Computed values

compound  system  method  remark  ΔE of ligand uptake [eV]
LaCl3(10-10)  reaction La(NH2)* + Cl* + NH3(g) → La(NH2)2* + HCl(g) at a top La atom (originally bonded to 8 Cl), 1.96 nm² cell  r²SCAN+rVV10  not checked against measurements  1.33
ZrF$_4$($\bar{1}$11) in the β phase  reaction Zr(NMe2)3* + F* + HNMe2(g) → Zr(NMe2)4* + HF(g) at a top Zr atom (originally bonded to 6 F), 1.80 nm² cell  rev-vdW-DF2//r²SCAN+rVV10  not checked against measurements; a state may be metastable  1.20
GaN(0001) with 0.75 ML F (relative to top-layer Ga)  reaction Ga* + F* + SiH4(g) → GaH* + SiH3F(g) at a top Ga atom (originally bonded to 3 N and 3 F), 1.40 nm² cell  r²SCAN+rVV10  not checked against measurements; the polar slab has an unscreened field  -0.21